DFT results

Sc2SbSe [P-6m2] was studied in PBEsol, where its N(E) within ~0.4 eV of EF equals 0.527 states/eV per atom.
Sr2MgCu3As4 [P-4m2, #115] was studied in vdW-DF-cx, where its N(E) within ~0.4 eV of EF equals 0.172 states/eV per atom.
Within WC, Ta_Mo^× (next to 4 Mo and 4 Ta) in Ta2Mo3 [R-3m, #166] (35-atom cell) is found to have a N(E) within ~0.4 eV of EF of 0.531 states/eV per atom.
Ti2Sn3Se10 [C2/m] was studied in r2SCAN+D3(BJ), where its N(E) within ~0.4 eV of EF equals 0.242 states/eV per atom.
Co2Pd4Ni5 [C2/m] was studied in PBEsol, where its N(E) within ~0.4 eV of EF equals 1.256 states/eV per atom, its spin polarization near EF equals -63.87 % and its highest spin moment of any atom equals 1.908 Bohr magnetons.
TaFe3 [Pm-3m, #221] was studied in PBEsol, where its N(E) within ~0.4 eV of EF equals 1.212 states/eV per atom, its spin polarization near EF equals -33.60 %, its highest spin moment of any atom equals 1.035 Bohr magnetons, its magnetocrystalline anisotropy energy (MAE, easy axis positive) equals 0.000 meV per atom, its K_MCA (> 0 for an easy axis) equals 0.000 MJ/m³ and its μ_orb of the most magnetic element equals 0.048 Bohr magnetons.
Within HSE06, Sc2Ir3Rh3B4 [P2/m, #10] is found to have a N(E) within ~0.4 eV of EF of 0.240 states/eV per atom.
CuNiAl12 [R-3] was studied in WC, where its N(E) within ~0.4 eV of EF equals 0.398 states/eV per atom and its NiAl6–CuAl6 mixing energy (R-3 endmembers as reference) equals -0.344 meV per atom.
Within LDA, Fe substituting for V (site 4 of 4) in V15Ru [Pm-3m] (1 in 30) is found to have a N(E) within ~0.4 eV of EF of 1.362 states/eV per atom.
Sb substituting for Pd (site 2 of 2) in TiAl3-type Pd3In [I4/mmm] (1 in 24) was studied in r²SCAN, where its N(E) within ~0.4 eV of EF equals 0.416 states/eV per atom.
Hf_Ru^× in Hf2RuGe2 [P4/mbm, #127] (30-atom cell) was studied in rev-vdW-DF2, where its N(E) within ~0.4 eV of EF equals 0.486 states/eV per atom.
Within MS1, v_O^× in Sr2TiAlO6 [Fm-3m, #225] (40-atom cell) is found to have a N(E) within ~0.4 eV of EF of 0.303 states/eV per atom.
Within vdW-DF3-opt1, ZrVMo2N4 [P2/m, #10] is found to have a N(E) within ~0.4 eV of EF of 0.457 states/eV per atom.
Within r²SCAN, Cr12Ir3Rh [Fm-3, #202] is found to have a N(E) within ~0.4 eV of EF of 1.333 states/eV per atom and a Cr3Ir–Cr3Rh mixing energy (Pm-3n endmembers as reference) of -0.759 meV per atom.
Within r2SCAN+SOC, W_V in Hf2Nb2VC5 [R3m, #160] (1 in 4) is found to have a N(E) within ~0.4 eV of EF of 0.293 states/eV per atom.
Se_Te (10-fold site) in Tl5Te3 [I4/mcm, #140] (1 in 12) was studied in r²SCAN, where its N(E) within ~0.4 eV of EF equals 0.380 states/eV per atom.
As_Ni^× in SrNi4SbAs2 [P4/mmm, #123] (32-atom cell) was studied in SOGGA, where its N(E) within ~0.4 eV of EF equals 0.610 states/eV per atom.
Within HSEsol, Pd substituting for Cu (next to 5 In and 9 Ni) in Ni5Cu3In4 [P3m1] (1 in 9) is found to have a N(E) within ~0.4 eV of EF of 0.369 states/eV per atom.
Within PBEsol, B_i^× in CaTl3 [Pm-3m, #221] (32-atom cell) is found to have a N(E) within ~0.4 eV of EF of 0.533 states/eV per atom.
Within AM05, Co4GaAl3 [Pmmm] is found to have a N(E) within ~0.4 eV of EF of 0.535 states/eV per atom.
Within HSE06, MgYIn [P-62m, #189] is found to have a N(E) within ~0.4 eV of EF of 0.204 states/eV per atom.
Within HSE06, Co substituting for Au in Au3Cu [Pm-3m] (1 in 24) is found to have a N(E) within ~0.4 eV of EF of 0.241 states/eV per atom, a spin polarization near EF of -0.11 %, a M_tot per cell of 2.12 Bohr magnetons and a highest spin moment of any atom of 2.106 Bohr magnetons.
Zr substituting for Np (site 2 of 2) in Np [P4/nmm] (1 in 32) was studied in r²SCAN, where its N(E) within ~0.4 eV of EF equals 2.319 states/eV per atom.
V_Ca^× in Ca2Ir4ZnGe3 [P-4m2, #115] (30-atom cell) was studied in PBEsol, where its N(E) within ~0.4 eV of EF equals 0.360 states/eV per atom.
V_Zn^× in TiNiZnIn [F-43m, #216] (32-atom cell) was studied in r²SCAN, where its N(E) within ~0.4 eV of EF equals 0.467 states/eV per atom.
C_i^× in IrCu3 [P63/mmc, #194] (24-atom cell) was studied in r2SCAN+SOC, where its N(E) within ~0.4 eV of EF equals 0.662 states/eV per atom.
In_Nb^× (site 2 of 2) in Nb4NiInC2 [P-6m2, #187] (32-atom cell) was studied in PBEsol, where its N(E) within ~0.4 eV of EF equals 0.521 states/eV per atom.
Zr_Ta (site 2 of 4) in Ta4V5WC5 [P3m1, #156] (25% Zr) was studied in r²SCAN, where its N(E) within ~0.4 eV of EF equals 0.489 states/eV per atom.
N_O in La3SnO2 [I4/mmm, #139] (1 in 10) was studied in r2SCAN+D3(BJ), where its N(E) within ~0.4 eV of EF equals 0.328 states/eV per atom.
Within HSE06, Si_Sb (7-fold site) in Ba2SrSn2Sb4 [C2/m, #12] (1 in 16) is found to have a N(E) within ~0.4 eV of EF of 0.187 states/eV per atom.
Within PBEsol, O_i^× in MgLaScIn [F-43m, #216] (32-atom cell) is found to have a N(E) within ~0.4 eV of EF of 0.739 states/eV per atom.
Sr2Ir3PtGa4 [P-4m2, #115] was studied in r²SCAN, where its N(E) within ~0.4 eV of EF equals 0.352 states/eV per atom.